Q: What does LDA give for a ThRhSi3(100) slab in #107 (8.5-Å-thick slab) (remark: doubtful)?
A: The DOS within ~0.2 eV of EF is 0.304 states/eV per atom.

Task: estimate the PBE result for a neutral La vacancy in LaYAl2O6 in R32 (40-atom cell).
Answer: net spin magnetisation per cell 3 μ_B and largest local magnetic moment (spin contribution) 0.303 μ_B

Q: What does r2SCAN+rVV10 give for a Co(111) slab in #227 (9.4-Å-thick slab)?
A: The vacuum work function is 5.02 eV.
As measured, Co (P63/mmc) has a work function of 5 eV (approximate mid-value of reported values).

Task: estimate the PBEsol result for ordered Ge0.25Si0.75O2 in #12.
Answer: calculated widest band gap in the vicinity of the Fermi level 3.850 eV and calculated energy gap between occupied and unoccupied states 3.850 eV

Q: What does PBE give for In_{Nb} in HfNbO4 in #115 (1 of 4 replaced)?
A: The DOS within ~0.4 eV of EF is 0.226 states/eV per atom.

Task: estimate the PBE result for a CuSn4(110) slab in #68 (11.1-Å-thick slab).
Answer: vacuum work function 4.12 eV

Q: What does rev-vdW-DF2 give for V_{W}⁰ in ordered W0.5Mo0.5SeTe in #156 (24-atom cell, μi = μi(pure element))?
A: The formation energy is 2.97 eV.

Q: What does WC give for a MnSnGe(100) slab in #129 (4.3-Å-thick slab) (remark: not the ground state)?
A: The DOS within ~0.2 eV of EF is 0.610 states/eV per atom, the spin polarisation in the vicinity of the Fermi level is -17.02 % and the largest local magnetic moment (spin contribution) is 3.785 μ_B.

Task: estimate the PBEsol result for a neutral P interstitial in In6Ga2PAs7 in Pm (32-atom cell, from the pure elements).
Answer: formation energy 2.17 eV

Task: estimate the PBE result for CsLuS2 in #166.
Answer: calculated direct band gap 2.764 eV

Task: estimate the HSE06@PBE result for a two-dimensional crystal of ordered Hf0.75Zr0.25S0.25Se1.75 in #8 (thickness 1 layer).
Answer: calculated bandgap 1.31 eV

Task: estimate the PBEsol result for Ga_{Al}⁰ (site 1 of 3) in YGa2Al3N6 in #8 (36-atom cell, μi = μi(pure element)) (remark: doubtful: it includes the strain energy of another functional's geometry).
Answer: formation energy 1.78 eV

Task: estimate the PBE result for HfSn3O8 in #156.
Answer: formation energy -1.69 eV/atom

Q: What does PBE give for IrPd in #123?
A: The mass density is 16.76 g/cm³, the ⟨dNN⟩ is 2.748 angstrom, the average distance from Pd to its 12 nearest neighbors is 2.756 angstrom and the average distance from Ir to its 12 nearest neighbors is 2.756 angstrom.

Q: What does MACE-MPA-0 (machine-learned potential) give for Li2ScTa in #25?
A: The modulus of rigidity (Hill average) is 20.35 GPa and the VRH Young's modulus is 53.69 GPa.

Task: estimate the LDA result for a two-dimensional crystal of PAsO4 in #62 (3-layer).
Answer: energy of cleavage 1.01 J/m^2

Q: What does rev-vdW-DF2 give for a sheet of SnPtSe4 in P2/m (1 layer)?
A: The ionization potential (IP) is 5.63 eV.

Task: estimate the HSE06 result for InAlO3 in #9.
Answer: calculated bandgap 3.92 eV

Q: What does PBEsol give for an AlB2-type TaB2(11-20) slab (4.6-Å-thick slab)?
A: The ⟨dNN⟩ is 1.976 angstrom, the slab thickness between the outermost nuclei is 3.078 angstrom and the minimum interatomic distance is 1.758 angstrom.

Q: What does PBEsol give for a neutral S vacancy in ReSTe in I-4m2 (24-atom cell, from the pure elements)?
A: The formation energy is 3.85 eV.

Q: What does PBEsol give for B_{Si} in TiSiO4 in #150 (1 of 6 replaced)?
A: The net spin magnetisation per cell is 1 μ_B and the largest local magnetic moment (spin contribution) is 0.223 μ_B.

Q: What does PBE give for a Cd2P3Cl(001) slab in #15 (15.1-Å-thick slab)?
A: The vacuum work function is 5.06 eV.

Task: estimate the HSE06@PBE result for BeZnO2 in I-42d.
Answer: calculated bandgap 4.65 eV

Q: What does PBE+D3(BJ) give for ordered Hf0.5Zr0.5S2 in #12?
A: The directional harmonic mean hole mass ⟨1/mh*⟩⁻¹ is 0.640 m_0.